Calculated properties

crystal & space group & theory & 589 nm refractive index along an indicatrix axis inclined at 32° to a & refractive index along the b axis at 589 nm & n (λ = 589 nm, E at 49° to c) \\
\hline
CaMg$_{3}$Si$_{4}$O$_{12}$ & #5 & r2SCAN shifted to the HSE06 gap & 1.64 & 1.65 & 1.66 \\